Calculated properties

Within HSE06@PBE, Cd4S2SeTe (Cm) (-1% biaxial strain in the (001) plane) is found to have a calculated bandgap energy of 1.15 eV.